bare Ru(0001) slab, reaction Si(nPr)(OMe)3 → Si(nPr)(OMe)2* + OMe* (Si(nPr)(OMe)3 = trimethoxy(propyl)silane), 1.01 nm² cell by r²SCAN+rVV10 => Bader charge of the reacting Ru atom at the transition state -0.24 e, Bader charge of the reacting Si atom at the transition state 2.38 e, Bader charge of the reacting O atom at the transition state -1.18 e